First-principles data

compound & symmetry & theory & result \\
\hline
trigonal Co$_2$La$_6$Mn & P$\bar{3}$1m & SevenNet-0 (machine-learned potential) & elastic constant C11 12.15 GPa; elastic constant C12 45.76 GPa; elastic constant C13 27.39 GPa; elastic constant C33 37.74 GPa; elastic constant C44 3.34 GPa \\
hexagonal Ba$_2$In & P$\bar{6}$2m & PET-OMAD-S (machine-learned potential) & bulk modulus 17 GPa \\